crystal; system; theory; remark; result
a-Si₃N₄ with 4.3 NH₂/nm² and 4.3 NH/nm²; "reaction N-H* + MoCl5 → N-MoCl4* + HCl at a full inhibitor layer of butylamine (bound by BuNH2 → C4H11N*; 1.7 per nm²), 1.16 nm² cell"; r²SCAN+rVV10; "not checked against measurements; an unconfirmed saddle; its edge-sharing tetrahedra may be unusually reactive; one patch of a glass that a learned potential made; the slab has a lower form"; "ETS − E(separated reactants) -1.82 eV; activation energy from the adsorbed state 0.64 eV; change in transition-state energy due to the inhibitor (inhibited − uninhibited, most favorable site on each) -0.82 eV"
amorphous SiO₂ surface with an OH density of 4.1 nm⁻²; "reaction O-[C3H9Si]* + Ru(dmpd)2 → O-Ru(dmpd)* + [C3H9Si]dmpd (Ru(dmpd)2 = bis(2,4-dimethylpentadienyl)ruthenium) at a full inhibitor layer of (dimethylamino)trimethylsilane (bound by SiMe3(NMe2) + H* → SiC3H9* + C2H7N; 2.8 per nm²), less one molecule per cell,, 1.45 nm² cell"; rev-vdW-DF2//r²SCAN+rVV10; "not checked against measurements; from a constrained structure, not a true saddle; one patch of a glass that a learned potential made; the slab has a lower form"; "ETS − E(separated reactants) 2.21 eV; activation energy from the adsorbed state 2.89 eV"
amorphous Ta2O5 with 4.7 OH per nm²; "reaction MoCl5 → MoCl4* + Cl* at a full inhibitor layer of (dimethylamino)trimethylsilane (bound by SiMe3(NMe2) + H* → SiC3H9* + C2H7N; 3.9 per nm²), less one molecule per cell,, 1.27 nm² cell"; rev-vdW-DF2//r²SCAN+rVV10; "not checked against measurements; a higher saddle may lie on the way; an unconfirmed saddle; one patch of a glass that a learned potential made; the slab has a lower form"; "ETS − E(separated reactants) 0.30 eV; activation energy from the adsorbed state 0.74 eV"
clean Ru(0001); "reaction [S]* + HfCl4 → Cl* + [S]HfCl3* at a full inhibitor layer of benzenethiol (bound by PhSH → C6H5* + S* + ½ H2; 1.9 per nm²), 1.57 nm² cell"; r²SCAN+rVV10; "not checked against measurements; an unconfirmed saddle"; "ETS − E(separated reactants) -0.23 eV; activation energy from the adsorbed state 0.55 eV"
clean Mo(110); "reaction MoO2Cl2 → MoO2Cl* + Cl* at a full inhibitor layer of butanal (bound by butanal → C4H7O* + ½ H2; 5.9 per nm²), 1.54 nm² cell"; optB88-vdW//r²SCAN+rVV10; "not checked against measurements; from a constrained structure, not a true saddle; the inhibitors move aside, over an unknown barrier"; ETS − E(separated reactants) 1.09 eV
bare TiN(100); "reaction [C2H3O2]* + WF6 → F* + [C2H3O2]WF5* at a full inhibitor layer of acetic acid (bound by AcOH → C2H3O2* + ½ H2; 5.6 per nm²), 1.78 nm² cell"; optB88-vdW//r²SCAN+rVV10; "not checked against measurements; an unconfirmed saddle"; ETS − E(separated reactants) -0.22 eV
bare W(110); "reaction [C4H3N]H* + Hf(NMe2)4 → [C4H3N]Hf(NMe2)3* + HNMe2 (Hf(NMe2)4 = tetrakis(dimethylamido)hafnium) at a full inhibitor layer of pyrrole (bound by pyrrole → C4H4N* + ½ H2; 4.7 per nm²), less one molecule per cell,, 1.48 nm² cell"; rev-vdW-DF2//r²SCAN+rVV10; not checked against measurements; "ETS − E(separated reactants) -0.66 eV; activation energy from the adsorbed state 0.30 eV; energy change of reaction from isolated reactants to adsorbed products -0.97 eV; energy of the separated products relative to the separated reactants -0.85 eV"
amorphous Al₂O₃ surface with an OH density of 7.2 nm⁻²; "reaction O-[C3H9Si]* + GaMe3 → O-GaMe2* + [C3H9Si]Me (GaMe3 = trimethylgallium) at a full inhibitor layer of (dimethylamino)trimethylsilane (bound by SiMe3(NMe2) + H* → SiC3H9* + C2H7N; 2.7 per nm²), 1.11 nm² cell"; r²SCAN+rVV10; "not checked against measurements; one patch of a glass that a learned potential made; the slab has a lower form"; "ETS − E(separated reactants) 1.18 eV; activation energy from the adsorbed state 1.78 eV; energy change of reaction from isolated reactants to adsorbed products -0.15 eV; energy of the separated products relative to the separated reactants 0.38 eV"
amorphous HfO₂ surface with an OH density of 6.7 nm⁻²; "reaction O-[C4H12NSi]* + Hf(NEtMe)4 → O-Hf(NEtMe)3* + [C4H12NSi]NEtMe (Hf(NEtMe)4 = tetrakis(ethylmethylamido)hafnium) at a full inhibitor layer of bis(dimethylamino)dimethylsilane (bound by SiMe2(NMe2)2 + H* → SiC4H12N* + C2H7N; 1.7 per nm²), less one molecule per cell,, 1.19 nm² cell"; rev-vdW-DF2//r²SCAN+rVV10; "not checked against measurements; from a constrained structure, not a true saddle; one patch of a glass that a learned potential made"; ETS − E(separated reactants) 0.08 eV
bare Cu(111); "reaction [C6H5S]* + Ru(EtCp)2 → EtCp* + [C6H5S]Ru(EtCp) (Ru(EtCp)2 = bis(ethylcyclopentadienyl)ruthenium) at a full inhibitor layer of benzenethiol (bound by PhSH → C6H5S* + ½ H2; 5.4 per nm²), 1.48 nm² cell"; rev-vdW-DF2//r²SCAN+rVV10; "not checked against measurements; a surface atom is drawn up, over an unknown barrier; an inhibitor lifts off the surface, over an unknown barrier; an unconfirmed saddle"; "ETS − E(separated reactants) 2.21 eV; activation energy from the adsorbed state 2.78 eV"